adsorbed Nb monomer on ML 1T-ZrS2 by r2SCAN+rVV10 (remark: may depend on the cell and k-mesh) -> distance to the nearest S atom (at the easiest hop's saddle) 2.34 Å, height above the clean surface's outermost atom (at the easiest hop's saddle) 0.88 Å, Bader charge (at the easiest hop's saddle) 1.14 e, magnitude of its Hirshfeld spin moment (at the easiest hop's saddle) 1.44 μB
a single Ru adatom on monolayer WS2 under 1.5% of biaxial tension by r2SCAN+rVV10 -> distance to the nearest S atom (at the easiest hop's saddle) 2.32 Å, height above the clean surface's outermost atom (at the easiest hop's saddle) 1.61 Å, Bader charge (at the easiest hop's saddle) 0.35 e, magnitude of its Hirshfeld spin moment (at the easiest hop's saddle) 1.64 μB